Calculated properties

Calculations on a surface Rh atom (bonded to 9 Rh, and to Al of the adsorbate; level with the adsorbate-free surface's top heavy atom; one of 2 alike) beside the adsorbed product of the step AlCl3 → AlCl2* + Cl* on adsorbate-free Rh(111) (coverage 1.01 × 10¹⁴ cm⁻²) with r2SCAN on r2SCAN+rVV10 geometries (remark: the product may have lower forms) yield a Bader charge of Rh (ground state) of -0.48 e and a Bader charge of Rh (with the core hole, counting its charge) of -0.51 e. With r2SCAN+rVV10, we obtain for single Rh atom on suspended h-BN monolayer containing one Stone-Wales (5-7-7-5) defect (relaxed adsorption geometry, approach from above) (remark: the atom heals the defect) a Bader charge of Rh of 0.17 e, a Hirshfeld moment of Rh of 0.92 μB, a net spin moment of 1 μB, a shortest Rh-N distance of 2.18 Å and a shortest Rh-B distance of 2.19 Å. Calculations on Rh on Cu's site at the top of the slip by 1/6[11-2] on (111) in copper (Fm3̄m) with r²SCAN yield a Bader charge of Rh (on the site nearest the fault plane) of -0.42 e, a distance from Rh to its nearest atom (on the site nearest the fault plane) of 2.511 Å, a Bader charge of Rh (far from the fault) of -0.42 e, a distance from Rh to its nearest atom (far from the fault) of 2.556 Å and a relaxation volume (far from the fault) of 3.0 Å³. Calculations on one Rh atom on free-standing pristine graphene, at 2% biaxial tension (at the site where it adsorbs) with r2SCAN+rVV10 yield a Bader charge of Rh of 0.35 e, a Hirshfeld moment of Rh of 0.86 μB, a net spin moment of 1 μB and a shortest Rh-C distance of 2.27 Å. Calculations on the point defect Rhᵢ in α-alumina (R3̄c) (charge +3, atom: Rh with 6 O at 1.95 to 2.06 Å and 1 Al at 2.25 Å, part of the defect) with r²SCAN yield a Bader charge of Rh (ground state) of 1.16 e. Calculations on amorphous Ru₅₀Ta₅₀ with one added Rh atom (inserted into the largest voids, then relaxed, average over sites) with r²SCAN (remark: a learned potential made the glass) yield a Bader charge of Rh (at the easiest hop's saddle) of -0.92 e, a Bader volume of Rh (at the easiest hop's saddle) of 17.8 Å³, a magnetic moment of Rh (at the easiest hop's saddle) of 0.0 μB and a distance from Rh to its nearest atom (at the easiest hop's saddle) of 2.43 Å. With r²SCAN, we obtain for amorphous Cu₅₀Ta₅₀ with one added Rh atom (inserted into the largest voids, then relaxed, average over sites) (remark: a learned potential made the glass) a Bader charge of Rh (at rest) of -0.97 e, a Bader volume of Rh (at rest) of 17.5 Å³, a magnetic moment of Rh (at rest) of 0.0 μB and a distance from Rh to its nearest atom (at rest) of 2.44 Å. With r²SCAN, we obtain for an extra Rh atom in amorphous SiO2 (charge +1, mean over cells) (remark: a learned potential made the glass) a Bader charge of Rh (at the start of migration) of 0.74 e, a net spin moment (at the start of migration) of 2 μB, a distance from Rh to its nearest atom (at the start of migration) of 2.30 Å and a strain energy of the glass (at the start of migration) of 0.42 eV. With r2SCAN+rVV10, we obtain for Rh adatom on a free-standing 1T-PtSe₂ monolayer containing a single top-layer Se vacancy (initial adsorption site, atom arriving from below) a Bader charge of Rh of 0.24 e, a Hirshfeld moment of Rh of 0.81 μB, a net spin moment of 1 μB, a shortest Rh-Se distance of 2.32 Å and a shortest Rh-Pt distance of 2.69 Å.